First-principles data

An O atom (neighbours In at 2.06 Å (which has 5 O), In at 2.14 Å (5 O), In at 2.14 Å (5 O)) in amorphous indium gallium oxide with an atomic In:Ga ratio of 3:1 (quenched, defect-free, sample ID 8, 1 eV broadening applied, energy calibrant: measured ZnO peak) was studied in r²SCAN with half a core hole (remark: such values missed their lab check; a learned potential made the glass), where its X-ray absorption onset E_onset at the O K edge (0.25 Mb criterion) equals 530.90 eV, its O K-edge XAS centroid (528–548 eV) equals 538.51 eV, its energy position of peak 1 of 5 in the O K-edge X-ray absorption near-edge structure equals 532.7 eV, its O K-edge absorption peak energy (2nd of 5 peaks) equals 535.8 eV, its oxygen K-edge NEXAFS peak position (3rd peak out of 5) equals 538.3 eV and its photon energy of the 4th of 5 absorption maxima at the oxygen K edge equals 543.7 eV.
Ag diffusion via vacancies in RhSi (space group Pnma) (substitutional on the Rh site, paired with a Rh vacancy, b < a < c setting) was studied in PBEsol on r²SCAN geometries (remark: the same calculation in r2SCAN missed its lab check; an upper bound), where its diffusion activation energy at constant vacancy concentration equals 2.75 eV.
Hf replacing Ga (Hf_Ga) in zinc-blende GaP (charge 0, spin 1/2, about D2 symmetry, nucleus: P with 4 Ga at 2.35 to 2.36 Å, 5.97 Å from the atom with the most spin, mean of 4 alike) was studied in HSE (remark: the isotropic part lacks core polarization), where its isotropic hfcc a(³¹P) equals 6.78 MHz and its ³¹P anisotropic hyperfine coupling constant b (A∥ = a + 2b) equals 0.64 MHz.
Within transition-state theory on rev-vdW-DF2//r²SCAN+rVV10, the ligand transfer O* + Hhfac → O-H* + hfac*, which hands hfac to a top Ti atom (originally bonded to 5 O) on clean rutile TiO₂(110) surface (A = 1.15 nm² per surface cell) (remark: not checked against measurements; sensitive to the slab's thickness) is found to have a log10(k/s⁻¹) from the adsorbed state at 150 °C of 10.7, a log10(k/s⁻¹) from the adsorbed state at 250 °C of 11.1 and a log10(k/s⁻¹) from the adsorbed state at 350 °C of 11.4.
Within HSE, a vacancy on the Zn sublattice (V_Zn) in zinc-blende ZnSe (lowest-energy configuration for each charge state) (remark: it may have changed its form; a charge isn't stable at this strain; not checked against measurements) is found to have a thermodynamic transition level 0/-1 above the valence band edge for -2% biaxial strain on (001), in the most stable defect orientation of 0.669 eV.
Within HISS, F on O's site next to In on Hf's site in monoclinic HfO2 (space group P21/c) (on the O site with 3 Hf neighbours at a mean 2.08 Å, net spin 1 μB at charge -1 and 0 μB at charge -2) (remark: one charge is never the lowest (negative U); it has rearranged away from the named sites) is found to have a mass-weighted atomic displacement between the relaxed -1 and -2 charge states of 12.85 amu^½ Å and a largest atom displacement on changing charge state, -1/-2 of 1.71 Å.
The reaction Si2H5* → SiH2* + SiH3* (decomposition of an adsorbed fragment; the group's SiH3 moves to a surface Ge atom that is three or more bonds from its site, and its Si atom bonds to a surface Ge atom that is two bonds from its site) at the two atoms of one dimer (Ge-Si2H5 and Ge-H) on otherwise clean 1 ML Ge/Si(001)-(2×1) (lateral cell area of 2.36 nm²) was studied in transition-state theory on RPBE//r²SCAN+rVV10 (remark: r2SCAN+rVV10 missed its lab check on barriers; a lower path may exist; a state with two lone dangling bonds may have a lower, spin-polarized form; the reference surface relaxed to a lower form), where its log10 of the rate constant in s⁻¹ at 400 °C equals -5.3, its log10 of the rate constant in s⁻¹ at 600 °C equals -1.1 and its log10 of the rate constant in s⁻¹ at 800 °C equals 1.4.
C replacing O (C_O) in hexagonal La₂O₃ (space group P3̄m1) (total magnetization (μB): 1 for q = +1, 2 for q = 0, metastable minimum for q = 0) was studied in r²SCAN (remark: one charge is never the lowest (negative U); such energies were too low in their lab check), where its vertical photoionization energy for electron emission from charge state 0 equals 1.62 eV.
the gas-phase reaction Sc(Me-amd)3 → Sc(Me-amd)2(CH3) + CH3NCNCH3 (Me-amd: N,N'-dimethylacetamidinate) was studied in transition-state theory on ωB97M(2)//PBE0-D3(BJ) with Lindemann falloff (remark: the same calculation in ωB97M-V missed its lab check on main-group rates; the saddle lies below the separated products; a bond opens before this saddle, over an unknown barrier), where its log10 of an upper bound on the rate constant in s⁻¹ at 300 °C, in 100 Pa of N₂ equals -8.8.
Within rev-vdW-DF2//r²SCAN+rVV10, the reaction Sn(NH2)3* + F* + NH3(g) → Sn(NH2)4* + HF(g) at a top Sn atom (originally bonded to 6 F) on SnF₄(001) slab (A = 1.65 nm² per surface cell) (remark: not checked against measurements; a state may be metastable) is found to have a ligand uptake energy (negative = exothermic) of -0.02 eV.
Within harmonic transition-state theory on RPBE//rev-vdW-DF2, SiH₂I₂* dissociation to SiHI₂* + H* over Br-precovered (8.8 nm⁻²), Si-terminated C54-TiSi₂(111) (lateral cell area: 1.36 nm²) (remark: the surface itself rearranges; the layer rearranges into a lower form than its reference; the layer has a lower arrangement that the search missed; the barrier may be too high, as the path starts above the reactants' lowest state; counts from the reactant's rearranged layer; the top may be too high, as its layer is in a higher form than the reactant's; the search may have missed a lower arrangement of the layer; may include a further rebuilding of the surface; the layer is metastable; the reactant is unbound in this method, so this means little) is found to have a log10 of the forward rate coefficient in s⁻¹ at 200 °C of -16.3, a log10 of the forward rate coefficient in s⁻¹ at 300 °C of -11.2 and a log10 of the forward rate coefficient in s⁻¹ at 400 °C of -7.6.
Within LAK on r²SCAN geometries, an O atom (bonded to 4 Zn; 2.50 Å from the defect) at an O vacancy holding two H (charge 0; as two H on metals; the missing O was bonded to 4 Zn; nearest metals Zn at 1.9 Å, Zn at 1.9 Å, Zn at 1.9 Å, Zn at 2.2 Å and Ga at 3.5 Å) in non-crystalline In–Ga–Zn oxide with [In]:[Ga]:[Zn] = 5:1:6 (remark: such values missed their lab check; a learned potential made the glass) is found to have a ¹⁷O C_Q of 1.32 MHz.